[HISS] SiTe (Cmc21, No. 36): calculated band-gap energy = 1.2 eV [experimental value: SiTe (amorphous): optical gap 1.24 eV (mobility edge to mobility edge transition, pump-probe reflectivity)]
[DFT-HSE06] Ca2Cu3Sb (R-3m, No. 166): calculated band-gap energy = 0.0 eV
[GW (G0W0 from PBEsol)] ZnCdGa4O8 (C2/m, No. 12), +1.2% shear strain between [001] and [010]: calculated band-gap energy = 2.6 eV
[DFT-r2SCAN] Sr2LaAgF8 (I4/mmm, No. 139): calculated band-gap energy = 4.0 eV
[LDA (VWN)] SrAg2Te2 (Fmmm, No. 69): calculated band-gap energy = 0.4 eV
[GW (G0W0 from r²SCAN)] Ga2O3 (Pbcn), -1% uniaxial strain along [001]: calculated band-gap energy = 4.7 eV [experimental value: unstrained Ga2O3 (C2/m): band gap 4.9 eV (direct)]
[DFT-PBEsol] HfNi2Si3 (P-4m2, No. 115): calculated band-gap energy = 0.0 eV
[DFT-HSE06] InGa3P3As (Amm2, No. 38), +1% uniaxial strain along [001]: calculated band-gap energy = 1.7 eV
[r²SCAN-L] Au2Al3 (P-3m1), on the lattice of Pt2Al3: calculated band-gap energy = 0.0 eV
[DD-r²SCANH] Cs3ClBr2 (P-3m1): calculated band-gap energy = 7.5 eV
[B3LYP] ordered Cs0.5K0.5H (R3m, No. 160): calculated band-gap energy = 4.1 eV
[DFT-PBEsol] Mn3ZnS2Te2 (R3m, No. 160) (remark: not the ground state): calculated band-gap energy = 0.0 eV